{"formula": "amorphous LaScO3", "xc": "r²SCAN+rVV10", "remark": "a learned potential made the glass", "Cahill-Pohl lower limit to the thermal conductivity at 300 K [W m-1 K-1]": 0.85, "high-temperature k_min from the Cahill model [W m-1 K-1]": 0.94, "longitudinal wave velocity [km/s]": 5.05, "transverse sound velocity [km/s]": 2.52}